First-principles data

formula	symmetry	case	method	remark	result
w-GaN:Sb with Sb at 4.17% of cation sites	-	0 GPa, Ga₄₆Sb₂N₄₈ quasirandom supercell, single configuration, one polar domain	r2SCAN meta-GGA	the same calculation in r2SCAN+rVV10 missed its lab check; functionals disagree widely	piezoelectric modulus d33 1.1 pm/V; d33,f piezo coefficient of a clamped thin film (c-axis direction) 0.58 pm/V
surface step TiCl₄* + SiI₃* → TiCl₃* + SiClI₃* on the silicon-terminated (111) face of C54 TiSi₂	-	-	RPBE//rev-vdW-DF2	this method puts whole depositions too far uphill	surface reaction energy ΔE, each adsorbate in its own cell 0.31 eV
gas-phase dissociative ionization e⁻ + Si(nPr)F2 → SiF2 + nPr⁺ (rearranged) + 2 e⁻	-	-	r²SCAN-D4//ωB97X-D3(BJ)	not checked against measurements	thermodynamic threshold (T = 0 K) 9.01 eV
wurtzite AlN alloyed with In and Lu at 4.17% and 4.17% of the cation sites, respectively	-	no applied stress, one SQS realization with cell contents Al₄₄In₂Lu₂N₄₈	HSE06 hybrid DFT	the same calculation in r2SCAN+rVV10 missed its lab check	ε_xx^∞ (x ⊥ c) 4.31; ε_∞ parallel to c 4.48
asymmetric 33.6° grain boundary (-2 -13 5)/(-3 -3 2) (Σ33) in fcc Rh	-	-	LAK + Landauer transport	the same calculation in r2SCAN missed its lab check	ASR (area-specific resistance) 0.465 fΩ m²; average probability that an electron coming from the (2̄ 1̄3 5) grain is reflected 53.1 %; average probability that an electron coming from the (3̄ 3̄ 2) grain is reflected 50.5 %; Landauer conductance divided by cross-sectional area 1.115 ×10¹⁵ S/m²
the aqueous cleavage of the Si-N bond of SiF3-NHSiH3 (a cluster model of silicon nitride) by water (helped by NH3)	-	3 further explicit waters, etchant at 1 mol/L, associative path	LC-ωPBE-D3(BJ)/SMD//B3LYP-D4	this method missed its lab check; ωB97M-V's Si-N barriers are far below those from measured etch rates	Δ‡G at 25 °C (greatest increase from the reactants or any preceding local minimum) 31.2 kJ mol⁻¹; log10 of the per-bond transition state theory rate in s⁻¹ at 25 °C in 1 M etchant 7.3
In on Si's site with added H near the interface of SiO2 on Si(001)	-	3.6 Å into the Si from interface 1	HSE06 hybrid DFT	one site in one model; not checked against measurements	defect passivation energy with chemical potentials set by H₂ molecules (Fermi energy at Si midgap, negative if exothermic) 0.19 eV
(0001) surface of wurtzite CoO bearing 5.7 bridging OH groups per square nanometre, representing cobalt native oxide	-	reaction OH* + Hacac → acac* + H2O (Hacac = acetylacetone (enol)), cell footprint 1.40 nm², gas pressure set to 10 Pa	transition-state theory on optB88-vdW//r²SCAN+rVV10	r2SCAN+rVV10 missed its lab check on sticking probabilities; this method nearly closes the oxide's gap	Arrhenius parameter E_a for the rate constant from the adsorbed state at 250 °C 0.14 eV; base-10 logarithm of the unimolecular rate constant from the adsorbed state in s⁻¹ at 250 °C 11.3; log10(k_rev/s⁻¹) at 250 °C 5.2; log10 of the fraction of impinging molecules that react at 250 °C -0.2
isolated neutral Zn–Pt atom pair	-	zero of energy at infinitely separated atoms, lowest electronic state obtained	scalar-relativistic LDA	not checked against measurements	interaction energy at a separation of 0.8 Å 462.9 eV; interaction energy at a separation of 0.9 Å 279.0 eV
3C-silicon carbide	F4̄3m	aluminum in an interstitial position (Alᵢ)	HSE06 + a hydrogenic model with r²SCAN's band mass	a lower state may be missing; a less sure level; may be too deep; this method missed its lab check	charge-state transition level (1+/0) referenced to the VBM 2.19 eV; donor ionization energy (1+/0) 0.04 eV
tetragonal zirconium dioxide	-	rhodium substitutional on zirconium (Rh_Zr)	r²SCAN with HSE06 band edges	less sure for a partly filled d or f shell; a charge may not be stable; the host's gap may be too narrow	charge-state transition level (3+/2+) referenced to the VBM 1.38 eV; charge-state transition level (3+/2+) under the CBM 4.33 eV; charge-state transition level (2+/1+) referenced to the VBM 1.42 eV; charge-state transition level (2+/1+) under the CBM 4.29 eV
gaseous SnF	-	name: tin monofluoride	ωB97M-V without VV10//ωB97X-D3(BJ)	-	molecular dipole moment 2.70 D
InGaZnO₄ (amorphous, low density, 5.24 g/cm³)	-	metal with the most spin at an O vacancy (charge +1)	r2SCAN meta-GGA	not checked against measurements; a learned potential made the glass; this method's Ga and In couplings were 30 to 70% too small in two measured radicals; the isotropic part lacks core polarization; such forms are almost never the stable ones; some sites aren't minima in HSE06	isotropic ⁶⁹Ga hyperfine coupling (mean over 21 sites where that is Ga) 1881 MHz; isotropic ⁶⁹Ga hyperfine coupling (lowest of 21 sites where that is Ga) 850 MHz; isotropic ⁶⁹Ga hyperfine coupling (highest of 21 sites where that is Ga) 3341 MHz; scatter (1σ) of the isotropic ⁶⁹Ga hyperfine coupling (over 21 sites where that is Ga) 695 MHz
the intrinsic stacking fault on (111) in a random fcc Ag0.917Al0.083 alloy	-	without segregation	r2SCAN meta-GGA	this method missed its lab check	planar fault energy 6.2 mJ/m²
Pbcn SnO₂ (100) slab model (α-PbO₂ prototype, 10 cation layers, no substrate)	-	indices in the a, b, c = 4.7, 5.7, 5.2 Å setting, adsorbate-free	one-shot HSE06 on r²SCAN+rVV10 orbitals and geometries	not checked against measurements; a one-shot gap may be too wide; the k-mesh can miss a band edge	E_ea averaged over the two sides 6.49 eV; calculated E_gap (counting any surface states) 2.6 eV
substitutional C at the Ru site 2.2 Å below the Ru/Si-terminated (110) surface of CsCl-type RuSi	-	C shifts off the site during geometry optimization	rev-vdW-DF2	this method missed its lab check on pure metals; metastable, as the impurity lies lower away from the site	ΔE_sub for C replacing Ru, with μ(C) = E(CH₄, gas) − 2 E(H₂, gas) and μ(Ru) = E(solid Ru) per atom 4.74 eV; seg. energy (ref. like site at depth 4.2 Å, negative favors this site) -0.17 eV
amorphous TiO2 with 4.1 OH per nm²	-	reaction C4H10O3P* + H2O → BuPO3H2 + OH* at a full inhibitor layer of butylphosphonic acid (bound by BuPO3H2 + OH* → PC4H10O3* + H2O; 3.4 per nm²), 1.46 nm² cell	rev-vdW-DF2//r²SCAN+rVV10	r2SCAN+rVV10 missed its lab check on layers' densities and losses; an unconfirmed saddle; one patch of a glass that a learned potential made; the products lie above the transition state; the saddle covers only an earlier part of the step; the saddle covers only part of the step; the top comes before the co-reactant splits	energy barrier with respect to the adsorbed state 0.76 eV; energy of the transition state with respect to the separated reactants 0.12 eV
hydroxylated (101) face of α-cristobalite SiO₂ with 4.9 OH nm⁻² present as single silanols	-	band of the bend of OH bonded to Si (mixed with the Si-O stretch of OH bonded to Si; the higher in wavenumber of 2 such; 4 modes per cell) at the reacting site after the step Hf-O-H* + HfCl4 → Hf-O-HfCl3* + HCl (earlier: HfCl4 binds at O-H and loses Cl as HCl, then H2O replaces the grafted group's Cl with OH, releasing HCl (three times)), supercell cross-section 1.6 nm²	r²SCAN+rVV10	such values missed their lab check in r2SCAN+rVV10; the product may have lower forms	lowest harmonic frequency in the band 906 cm-1; harmonic wavenumber of the highest mode in the band 930 cm-1; ν̃_harm (E ⊥ surface) 928 cm-1; ω_harm (E ∥ surface) 917 cm-1
single Zn adatom on suspended monolayer 1H (trigonal prismatic) MoS₂ with one Mo site occupied by Re	-	transition state for permeation through the layer	r²SCAN+rVV10	-	perpendicular distance from the mid-plane of the sheet 0.96 Å; Q_B(Zn) 0.71 e; Hirshfeld-partitioned spin magnetization on Zn 0.04 Bohr magnetons; N↑ − N↓ 1 Bohr magnetons; shortest Zn–S distance d_min 2.11 Å; shortest Zn–Re distance d_min 2.44 Å
amorphous HfO₂ surface with an OH density of 6.7 nm⁻²	-	H2O adsorbed on a full inhibitor layer of bis(dimethylamino)dimethylsilane (bound by SiMe2(NMe2)2 + H* → SiC4H12N* + C2H7N; 1.7 per nm²), simulation cell cross-section 1.19 nm²	transition-state theory on r²SCAN+rVV10	this method missed its lab check on layers' densities and losses; one patch of a glass that a learned potential made	k_B T² d ln k_des/dT for molecular desorption at 250 °C 0.52 eV; log10 of the frequency factor for molecular desorption in s⁻¹ at 250 °C 15.7; log10 of the rate constant for non-dissociative desorption in s⁻¹ at 150 °C 9.4; log10 of the rate constant for non-dissociative desorption in s⁻¹ at 250 °C 10.6; log10 of the rate constant for non-dissociative desorption in s⁻¹ at 350 °C 11.4; log10 of the rate constant for non-dissociative desorption in s⁻¹ at 450 °C 12.0
hydrogen interstitial (H_i) in a-In-Ga-Zn-O with In:Ga:Zn = 10:1:1	-	model 2 (177 atoms/cell), Fermi level at E_C, reservoir ½H₂	r2SCAN meta-GGA	a learned potential made the glass; the activation energy is too high, to judge by measurements	E_f + E_m (lowest formation energy, long-range migration barrier), q = +1 -0.19 eV
amorphous Al₂O₃/amorphous InGaZnO₄ heterostructure	-	O atom (bonded to 1 Al at 1.80 Å, 1 Ga at 1.83 Å and 1 In at 2.14 Å; 2.6 Å from the defect's centre; 0.4 Å into the amorphous Al2O3 from the interface) at an O vacancy with added F (charge +1; 2.3 Å into the amorphous Al2O3 from the interface) in a stack	PBEsol ΔSCF on HSE06 geometries	atoms' shifts narrowly missed their lab check; one small model of the interface	O 1s CLS vs. the same atom with the defect absent 0.41 eV; initial-state O 1s binding energy shift relative to the same atom in the defect-free structure 0.45 eV; final-state component of the O 1s CLS vs. the same atom in the defect-free cell -0.04 eV
alpha-gallium(III) oxide	-	V_Ga, defect charge -3, conc. 1E20 cm-3, w/o free-carrier scattering, directional avg.	PBEsol (partly with r²SCAN force constants) + T-matrix and Boltzmann transport	the same calculation in r2SCAN missed its lab check on dopants that give free carriers; the defect's scattering is probably a little low; the change in the bonds probably reaches beyond the atoms calculated; a lower structure may have been missed; this charge state may not be the stable one	lattice thermal conductivity (LTC) at T = 200 K 18.9 W/m-K; lattice thermal conductivity (LTC) at T = 400 K 9.37 W/m-K; lattice thermal conductivity (LTC) at T = 600 K 6.43 W/m-K
pristine TiN(100)	-	reaction SiH3(nBu) → SiH2(nBu)* + H* (SiH3(nBu) = butylsilane), simulation cell cross-section 1.16 nm²	r²SCAN+rVV10	-	d_TS(Si–H) of the bond cleaved in the reaction 3.08 Å; lower bound on the magnitude of the imaginary vibrational frequency at the transition state 298 cm-1; zero-point energy difference between the transition state and the separated reactants -0.10 eV